Calculated properties

crystal	space group	functional	remark	result
MgZnO2	Pna21	a learned potential, harmonic, on a structure that the potential relaxed and DFT didn't	-	minimum optical mode frequency at Γ from a machine-learning force field (MLFF, imaginary modes negative) 114 cm^-1; highest Γ-point phonon frequency without LO-TO splitting (machine-learning potential) 597 cm^-1; lowest phonon frequency at cell-doubling wavevectors from a machine-learning potential (negative if imaginary) 85 cm^-1; largest imaginary phonon frequency from a machine-learning potential (given as negative, 0 if none) 0 cm^-1; MLIP maximum phonon frequency 713 cm^-1; ⟨ωph⟩ (ML potential) 373 cm^-1
La₂Ni₂₁B₆(111) slab	Fm3̄m, #225	r2SCAN	-	surface energy σ 1.8 J/m²
MnFeCoNi(110) slab	F4̄3m, #216	r2SCAN	-	work function φ 4.8 eV
Nd3N2SeBr	Pnma	r²SCAN+D4	-	ΔEf -1.9 eV atom⁻¹
ordered CdSe₀.₅S₀.₅(112̄0) slab	P3m1, #156	r²SCAN+rVV10	-	surface energy σ 0.5 J/m²
BaNd2CoO5	Immm	HSE06	4f levels left out	calculated direct band gap 2.98 eV
Ag₂HgGeTe₄	I4̄, #82	r2SCAN	-	density 6.42 g/cc; energy above the convex hull of competing phases -12 meV atom⁻¹; cohesive energy (E_coh) 2.52 eV atom⁻¹
CsBrF	I4/mmm	HSE06+D3	-	volume 30 A^3/atom